DFT results

compound  space group  case  functional  remark  result  expt.
SnMgCs$_2$S$_4$  I-42m, No. 121  -  DFT-PBEsol  -  reciprocal of the direction-averaged inverse hole effective mass 0.758 m_e; Hill-averaged shear modulus G$_H$ 12.57 GPa; aggregate Young's modulus Y (VRH) 32.09 GPa; stiffness matrix element C11 43.02 GPa; stiffness matrix element C12 9.22 GPa  -
Au2Al2S3Te  C2  -  DFT-PBEsol  -  reciprocal of the direction-averaged inverse hole effective mass 0.414 m_e  -
Ba2BiSb3Se8  Cm  -  rSCAN  -  reciprocal of the direction-averaged inverse hole effective mass 0.587 m_e  -
selenium  C222$_1$, No. 20  -1% uniaxial deformation along [010]  TASK  -  reciprocal of the direction-averaged inverse hole effective mass 0.885 m_e  unstrained Se (trigonal, P3121): hole mass 1.4 m_e (density-of-states)
C$_{28}$H$_{22}$O$_2$S$_4$  P2$_1$/c, No. 14  -  rVV10  -  reciprocal of the direction-averaged inverse hole effective mass 1.558 m_e  -
Bi$_3$AgS$_5$  C2/m, No. 12  -1.5% equibiaxial strain in (100)  DFT-PBEsol  -  reciprocal of the direction-averaged inverse hole effective mass 0.508 m_e; E$_{strained}$ − E$_{unstrained}$ 2.426 meV/atom; mean in-plane stress σ$_∥$ (positive = tensile) -1.059 GPa  -
copper(I) dicyanamide  Cmcm, No. 63  +2.4% [001]/[100] shear strain  r2SCAN+D3(BJ)  doubtful  reciprocal of the direction-averaged inverse hole effective mass 1.008 m_e  -
Zn$_2$SnCdO$_4$  Pmm2, No. 25  -  DFT-r2SCAN  doubtful  reciprocal of the direction-averaged inverse hole effective mass 4.798 m_e  -
GaInRb$_2$As$_2$O  Cm, No. 8  -  DFT-r2SCAN  doubtful  reciprocal of the direction-averaged inverse hole effective mass 0.403 m_e  -
Na$_2$SiMoN$_4$  I-4, No. 82  +3% equibiaxial strain in (001)  DFT-PBEsol  doubtful  reciprocal of the direction-averaged inverse hole effective mass 1.679 m_e  -
C$_{20}$H$_{17}$ClN$_2$O$_4$  P1, No. 1  under an applied pressure of 1.5 GPa  HSE06+D3(BJ)  doubtful  reciprocal of the direction-averaged inverse hole effective mass 2.685 m_e  -
MgZnO2  C2/m  +3% biaxial strain in the (001) plane  DFT-r2SCAN  -  reciprocal of the direction-averaged inverse hole effective mass 1.058 m_e; E$_{strained}$ − E$_{unstrained}$ 18.07 meV/atom; mean in-plane stress σ$_∥$ (positive = tensile) 9.852 GPa  -
ordered AlP$_{0.5}$As$_{0.5}$  R-3m, No. 166  -  optB88-vdW  -  reciprocal of the direction-averaged inverse hole effective mass 0.197 m_e  -
Zn$_2$Si$_2$PSb$_2$As  P1, No. 1  P1 chemical order, 50% hetero-pairs  DFT-r2SCAN  -  reciprocal of the direction-averaged inverse hole effective mass 0.177 m_e; energy relative to the ordered C2 structure -2.760 meV/atom  -
B$_4$P$_3$As  R3m, No. 160  -  TASK  -  reciprocal of the direction-averaged inverse hole effective mass 0.228 m_e  -
C$_7$H$_3$F$_2$N  P2$_1$/m, No. 11  under an applied pressure of 1 GPa  HSE06+D3(BJ)  doubtful  reciprocal of the direction-averaged inverse hole effective mass 2.615 m_e  -